Simulation summary

KLaO₆Ti₂ (Pmm2) was studied in DFT-PBEsol, where its lattice constant a equals 3.886 Å, its lattice constant b equals 7.803 Å and its lattice constant c equals 3.889 Å.
Within DFT-PBEsol, Zn substituting for Co in MnCoTe (F-43m) (1 in 8) is found to have a lattice constant a of 5.846 Å, a mean distance from the doped site to its 8 nearest neighbours of 2.654 Å and a change in volume per atom of 4.013 %.